Calculated properties

the aqueous cleavage of the Si-N bond of Si(NH2)2(OH)-NH2 (a cluster model of silicon nitride) by HF2⁻ with NH4⁺, 3 further explicit waters, etchant at 1 mol/L, its parts already together, associative path by LC-ωPBE-D3(BJ)/SMD//B3LYP-D4 (remark: this method missed its lab check; the change with temperature is unreliable; ωB97M-V's Si-N barriers are far below those from measured etch rates) => log10 of the Eyring rate per bond in s⁻¹ (80 °C, 1 mol/L of preassociated etchant) 8.2
clean (111) surface of iridium, band of the antisymmetric N-C stretch of CH3 bonded to N (mixed with the rock of CH3 bonded to N; the higher in wavenumber of 2 such; 3 modes per cell) at the reacting site after the step Hf(NMe2)4 → Hf(NMe2)3* + NMe2*, supercell cross-section 1.0 nm² by PBEsol (remark: the product may have lower forms) => mean length of the stretching bonds 1.452 Å
amorphous In-Ga-Zn oxide (In:Ga:Zn = 5:1:3), O atom (of those within 4 Å) whose 1s level changes most at an O vacancy holding one H (charge -1; with two electrons trapped on metals) by r²SCAN ΔSCF (remark: not checked against measurements; a learned potential made the glass; without the cell's charged background, about 0.2 eV higher per unit of positive charge; most sites may ionize in a larger cell; most sites are probably less stable than at charge +1) => core-level O 1s binding-energy shift (relative to its element's mean in the defect-free film, mean over 18 sites) -0.52 eV, core-level O 1s binding-energy shift (relative to its element's mean in the defect-free film, lowest of 18 sites) -1.43 eV, core-level O 1s binding-energy shift (relative to its element's mean in the defect-free film, highest of 18 sites) 0.23 eV, core-level O 1s binding-energy shift (relative to its element's mean in the defect-free film, mean over the 4 sites where it's bonded to 2 In and 2 Zn) -0.29 eV, core-level O 1s binding-energy shift (relative to its element's mean in the defect-free film, mean over the 3 sites where it's bonded to 1 In, 1 Ga and 1 Zn) -0.53 eV
Si–Si bond rupture in aqueous medium with OH⁻ as the etching species (silicon represented by the cluster Si(SiH3)2(OH)–SiH3), extra explicit waters: 2, etchant: 1 M, mechanism: associative by PBE0-D3(BJ)/SMD//B3LYP-D4 (remark: this method missed its lab check) => Gibbs energy barrier at 25 °C (largest rise from the reactants or any minimum reached first) 62.4 kJ/mol, log10 of the Eyring rate per bond in s⁻¹ (25 °C, 1 mol/L of etchant) 1.9
dissociation of adsorbed CH3CH2I into adsorbed C2H5 and I on (CH3)3CN-precovered Mo(110) (2.9 (CH3)3CN per nm²), cell cross-section 1.75 nm^2 by harmonic transition-state theory on rev-vdW-DF2 (remark: this method missed its lab check on clean surfaces' barriers; any barrier to entering the layer is left out) => log10 of the reaction probability per collision from the gas (300 °C, if the layer doesn't block it) 0.0
α-cristobalite SiO2(101) with 4.9 single silanols per nm², reaction Si-O-H* + InMe3 → Si-O-InMe2* + CH4 (next cycle's ligand exchange; following O-H* + SiCl4 → O-SiCl3* + HCl and then O-SiCl3* + H2O → O-SiCl2(OH)* + HCl and then O-SiCl2(OH)* + H2O → O-SiCl(OH)2* + HCl and then O-SiCl(OH)2* + H2O → O-Si(OH)3* + HCl; the grafted Si is bonded to one O of the surface), 1.63 nm² cell by transition-state theory on HSE06-D3(BJ)//r²SCAN+rVV10 (remark: r2SCAN+rVV10 missed its lab check on barriers) => log10 of the rate of crossing the barrier in s⁻¹ (from the gas at 1 Torr, per free site, 100 °C) 4.1, log10 of the rate of crossing the barrier in s⁻¹ (from the gas at 1 Torr, per free site, 200 °C) 3.4, log10 of the rate of crossing the barrier in s⁻¹ (from the gas at 1 Torr, per free site, 300 °C) 2.9, log10 of the rate of crossing the barrier in s⁻¹ (from the gas at 1 Torr, per free site, 400 °C) 2.7, log10 of the rate constant of crossing the barrier in s⁻¹ (from the adsorbed state, 100 °C) 4.9, log10 of the rate constant of crossing the barrier in s⁻¹ (from the adsorbed state, 200 °C) 6.5
amorphous Ga-Zn oxide (Ga:Zn = 1:5), Zn atom (bonded to 4 O; 3.57 Å from the defect) at interstitial H (charge +1; as a hydroxyl; nearest metals Zn at 2.3 Å, Zn at 2.5 Å, Zn at 2.5 Å, Zn at 2.6 Å and Zn at 2.7 Å) by r²SCAN (remark: not checked against measurements; a learned potential made the glass; without the cell's charged background, about 0.2 eV higher per unit of positive charge; with the core hole its sign may differ) => initial-state Zn 1s binding-energy shift (relative to its element's mean in the defect-free film) 0.33 eV, initial-state Zn 1s binding-energy shift (relative to the same atom without the defect) 0.04 eV
a shorted capacitor of wurtzite Al0.86B0.14N (0001) between N-ended NbN(111) electrodes, 8 cation planes thick, ordered alloy with zigzag chains of the rarer cation, rock-salt NbN strained to fit the film, single domain by RPBE on r²SCAN+rVV10 geometries (remark: the same calculation in HSE06 missed its lab check; an electrode reconstructed; an interface reacted) => electron barrier (interface that the polarization points away from) 3.09 eV, electron barrier (interface that the polarization points toward) 2.15 eV, hole barrier (interface that the polarization points away from) 1.00 eV, hole barrier (interface that the polarization points toward) 1.95 eV